{"compound": "GaAl6As5Bi2", "space_group": "R3m", "method": "r2SCAN", "calculated density [g/cc]": 4.797, "mean NN distance [Å]": 2.496, "unit-cell parameter a [Å]": 4.148, "lattice constant c [Å]": 71.40, "mean bond length between the Bi site and its 4 nearest neighbours [Å]": 2.663}